Calculated properties

- monoclinic In₄CdS₃ [P2/c]: PBEsol computed bandgap energy 0.00 eV